Simulation summary

SrPbHfTiO6 (space group Pmmm) by SevenNet-l3i5 (machine-learned potential) (remark: doubtful: the cell and its end members may not have kept one structure) -> energy relative to the composition-weighted average of Sr₂HfTiO₆ and Pb₂HfTiO₆ in their P4/mmm forms -1.146 meV/atom